derived from r²SCAN and from diffusion Monte Carlo on cohesion (with LDA's fixed nodes) run on ScBO3 (Cmcm) finished: cohesive energy density (CED) from diffusion quantum Monte Carlo = 0.730 eV/Å³
derived from r²SCAN and from diffusion Monte Carlo on cohesion (with LDA's fixed nodes) run on Al2CS (I-42d, tetragonal) finished: cohesive energy density (CED) from diffusion quantum Monte Carlo = 0.338 eV/Å³
derived from r²SCAN and from diffusion Monte Carlo on cohesion (with LDA's fixed nodes) run on Ca2SiS4 (calcium thiosilicate) (Pnma, orthorhombic) finished: cohesive energy density (CED) from diffusion quantum Monte Carlo = 0.192 eV/Å³
derived from r²SCAN and from diffusion Monte Carlo on cohesion (with LDA's fixed nodes) run on β-BBO finished: cohesive energy density (CED) from diffusion quantum Monte Carlo = 0.472 eV/Å³